Within HSE06 on r2SCAN geometries, a Zn atom (bonded to 5 O at 1.88 to 2.46 Å) in amorphous InGaZnO4 of low density (4.75 g/cm³) (defect-free, quenched sample 2) (remark: such values missed their lab check; a learned potential made the glass) is found to have a quadrupole coupling C_Q of ⁶⁷Zn of -29.5 MHz.